Calculated properties

Y3Fe4Si4 (I-42m), Ti_{Y} center, 1 in every 9 substituted | MN15-L | DOS near EF (about ±0.4 eV): 0.758 states/eV per atom
ordered In0.25Ga0.75As0.125Sb0.875 (P1), Sn_{In} center (site 2 of 2), 1 in every 6 substituted | SG4 (remark: doubtful: it includes the strain energy of another functional's geometry) | substitution energy E_sub: 0.35 eV
Ti2AlN MAX phase, Sb_{Ti} center, 1 in every 16 substituted | GGA-PBEsol | substitution energy E_sub: 4.55 eV
Ti3Pt2NiSi3(11-20) surface (P3m1), t_film = 8.1 Å | r²SCAN | avg. NN distance rNN: 2.392 angstrom | separation of the film's two opposite outermost atomic planes: 6.306 angstrom | smallest interatomic separation: 2.272 angstrom